First-principles data

At the r²SCAN+rVV10 level, Al2BiSb (aluminum bismuth antimonide) (I-42d, #122) shows a volume of 30.5 Å³/atom.

According to r²SCAN+rVV10, Aem2 Bi2TeO5(100) on P-4m2 Ga2AsP(001) [zincblende (100)] has an ideal work of separation of 0.688 J/m², a shortest interfacial contact distance of 1.94 Å and a potential step due to the interface dipole of -1.21 eV.

At the r²SCAN+rVV10 level, a film of cubic ThN(100) on cubic ZnS(100), coincidence cell 2 shows a shortest interfacial contact distance of 2.08 Å and a potential step due to the interface dipole of -1.05 eV.

According to r²SCAN+rVV10, a film of L12 NbRh3(110) on monoclinic Al2O3(100) (remark: this method failed a lab check: work of separation) has an ideal work of separation of 1.28 J/m².